First-principles data

MnCrVSe4 (Cm), at 600 K | r2SCAN (remark: metallic, and in good metals electrons carry most of the heat; the lattice part leaves out scattering by electrons, so may be too high) | lattice thermal conductivity within one 100 nm grain (a) 1.3 W/(m K) | lattice thermal conductivity within one 100 nm grain (b) 1.7 W/(m K) | lattice thermal conductivity within one 100 nm grain (c) 1.1 W/(m K)
hexagonal samarium(III) hydride (P-3c1), conduction electrons | HSE06 | Seebeck coefficient at 300 K (doping 1e+18 per cm³) -385 μV/K | Seebeck coefficient at 300 K (doping 1e+19 per cm³) -196 μV/K | Seebeck coefficient at 300 K (doping 1e+20 per cm³) -59 μV/K